Calculations on a Zn atom (bonded to 3 O; to 4 O without the defect; 2.79 Å from the defect) at an O vacancy holding one H (charge -1; as H on metal; the missing O was bonded to 1 In and 2 Zn; nearest metals Zn at 1.9 Å, In at 2.4 Å, Zn at 2.8 Å, Ga at 3.2 Å and Ga at 3.4 Å) in low-density a-InGaZnO4 (ρ = 5.24 g/cm³) with LAK on r2SCAN geometries (remark: such values missed their lab check; a learned potential made the glass; metals trap two of the electrons, and in HSE06 such forms are almost never as stable as charge +1) yield an electric quadrupole interaction constant C_Q(⁶⁷Zn) of 53.0 MHz.